DFT results

* gas-phase dissociative electron attachment e⁻ + B(iPr)Cl2 → B(iPr)Cl + Cl⁻: PBE0-D3(BJ)//ωB97X-D3(BJ) (remark: not checked against measurements) thermochemical threshold energy at 0 K 1.62 eV
* electron-attachment-induced fragmentation of vapor-phase TeF4 into TeF3⁻ and neutral F: B2GP-PLYP-D3(BJ)//ωB97X-D3(BJ) (remark: not checked against measurements) thermochemical threshold energy at 0 K 1.32 eV
* gas-phase dissociative electron attachment e⁻ + MoO2Cl(OEt) → MoOCl(OEt) + O⁻: PBE0-D3(BJ)//ωB97X-D3(BJ) (remark: not checked against measurements) thermochemical threshold energy at 0 K 4.75 eV
* gas-phase dissociative ionization e⁻ + SnCl2(NMe2)2 → SnCl2(NMe2)⁺ + NMe2 + 2 e⁻: r2SCAN-D4//ωB97X-D3(BJ) (remark: not checked against measurements) thermochemical threshold energy at 0 K 9.87 eV
* gas-phase dissociative electron attachment e⁻ + InH2Et → InH2⁻ + C2H5: CCSD(T)//ωB97X-D3(BJ) (remark: not checked against measurements) thermochemical threshold energy at 0 K 1.12 eV
* gas-phase dissociative electron attachment e⁻ + GeMe(CF3) → Ge(CF3)⁻ + CH3: ωB97M-V//ωB97X-D3(BJ) (remark: not checked against measurements) thermochemical threshold energy at 0 K 1.15 eV
* dissociative electron attachment to gas-phase SiH2(NH2) forming NH2⁻ and SiH2: B2GP-PLYP-D3(BJ)//ωB97X-D3(BJ) (remark: not checked against measurements) thermochemical threshold energy at 0 K 2.85 eV
* gas-phase electron-impact dissociative ionization IrO2F2 + e⁻ → F⁺ + IrO2F + 2e⁻: r2SCAN-D4//ωB97X-D3(BJ) (remark: not checked against measurements) thermochemical threshold energy at 0 K 20.06 eV